Task: estimate the PBEsol+D3(BJ) result for In₂GaAs₃ (space group C2/m, no. 12).
Answer: density of states within about 0.4 eV of the Fermi level 0.328 states/eV per atom